DFT results

the study of doping limits (r2SCAN, against HSE06's band edges) gives wurtz-stannite Li<sub>2</sub>CdSiS<sub>4</sub> a p-type pinning level E<sub>pin</sub> − E<sub>VBM</sub> of 0.96 eV, an n-type Fermi-level pinning position below the conduction band edge of 1.06 eV and a lower of the n-type and p-type doping limits of 0.96 eV.

the study of doping limits (r2SCAN, against HSE06's band edges) gives Cd4 S3 Te1 [#121] a p-type pinning level E<sub>pin</sub> − E<sub>VBM</sub> of 0.05 eV, an n-type Fermi-level pinning position below the conduction band edge of -0.81 eV and a larger of the n-type and p-type doping limits of 0.05 eV.

the study of doping limits (r2SCAN+rVV10, against HSE06's band edges) predicts that Cd2 Mg2 Se1 Te3 [#8] has a p-type pinning level E<sub>pin</sub> − E<sub>VBM</sub> of -0.04 eV and an n-type Fermi-level pinning position below the conduction band edge of -0.03 eV.

the study of doping limits (r2SCAN, against HSE06's band edges) predicts that Ga1 N1 O2 Zn2 [#36] has a p-type pinning level E<sub>pin</sub> − E<sub>VBM</sub> of 1.98 eV and an n-type Fermi-level pinning position below the conduction band edge of -0.74 eV.